## bare Mo(110), Cl atom (in Cl3Ti; bonded to Ti, and to 2 Mo of the surface; Cl-Ti 2.48 Å, Cl-surface Mo 2.61 Å) of the adsorbed product of the step TiCl4 → TiCl3* + Cl*, coverage 0.89 per nm²
RPBE ΔSCF on r2SCAN+rVV10 geometries results
remark: not checked against measurements; the product may have lower forms
Cl 2p3/2 core-level shift (CLS) from Cl bound to Ti in gas-phase TiCl4 after conversion to the vacuum scale by adding the adsorbate-free surface's work function: -1.82 eV

## bare Rh(111), Cl atom (bonded to 3 Rh of the surface) of reacted BCl3 (split into BCl2 (on Rh) and Cl (on Rh)), coverage 1.01 per nm²
r2SCAN ΔSCF on r2SCAN+rVV10 geometries results
remark: not checked against measurements; other products may be lower
Cl 2p3/2 core-level shift (CLS) from Cl bound to B in gas-phase BCl3 after conversion to the vacuum scale by adding the adsorbate-free surface's work function: -3.11 eV
Cl 2p3/2 initial-state shift vs. B-bound Cl in BCl3(g), adsorbate-free surface work function added: 0.63 eV
core-hole screening part of the Cl 2p3/2 CLS relative to Cl bonded to B in an isolated BCl3 molecule, with the pre-adsorption surface work function added to the binding energy: -3.74 eV